Computed values

chalcopyrite CdP2Sn (space group I-42d), tin-site palladium, 1 in 8 / DFT (r2SCAN) / lattice constant a 5.933 Å / lattice constant c 11.37 Å / mean distance from the doped site to its 4 nearest neighbours 2.328 Å / change in volume per atom -1.962 %
CrFO4Y (space group C2/m), oxygen-site sulfur (site 1 of 3), 1 in 16 / hybrid DFT (HSE06) / lattice constant a 9.137 Å / lattice constant b 7.130 Å / lattice constant c 6.875 Å / mean distance from the doped site to its nearest neighbour 1.989 Å / change in volume per atom 2.957 %